First-principles data

| formula | symmetry | case | method | remark | result |
|---|---|---|---|---|---|
| B on the Si site at the coincidence interface between tetragonal MoSi$_2$(110) and Ti-terminated TiN(111) | - | substituting for Si 3.5 Å from the interface plane, one solute atom per 0.71 nm², matched at 4:9 surface cells, rotated by 0.1°, TiN strained by 0.9% and 0.6% | r²SCAN | not checked against measurements; an idealized interface, with no sites tried inside the TiN | bulk-to-segregation-site energy difference for the solute, substitutional in bulk MoSi$_2$ as reference (negative = exothermic segregation) -0.23 eV |
| α-Al2O3 | R-3c | Cl on O's site next to a vacancy of Al, in its lowest form at each charge | DD-r2SCAN | not checked against measurements | (-/2-) double acceptor level above the valence band 3.19 eV; pressure derivative of the (-1/-2) level position above the valence-band maximum 8 meV/GPa; pressure coefficient of the depth of the (-1/-2) charge transition level below the conduction band edge 42 meV/GPa |